Calculated properties

O monomer on Ta(110)
functional: PBEsol
remark: the same calculation in r2SCAN+rVV10 missed its lab check on barriers
hopping diffusion barrier in the easiest direction: 0.548 eV

clean NiSi(010) surface (indexed in Pnma with b as the shortest axis), O atom (bonded to C, and to Si of the surface) of intact adsorbed EtCOOH, areal coverage of 0.89 per square nanometer
functional: r²SCAN ΔSCF on r²SCAN+rVV10 geometries
remark: not checked against measurements; the thin slab distorts; the surface is metastable, as it has a lower form; at best metastable, as a reacted form is lower; a bond of the surface opens
core-level O 1s binding-energy shift (relative to O bonded to C in gaseous EtCOOH, after adding the adsorbate-free surface's work function): -1.99 eV
initial-state part of the O 1s shift (relative to O bonded to C in gaseous EtCOOH, after adding the adsorbate-free surface's work function): 1.09 eV
final-state (screening) part of the O 1s shift (relative to O bonded to C in gaseous EtCOOH, after adding the adsorbate-free surface's work function): -3.08 eV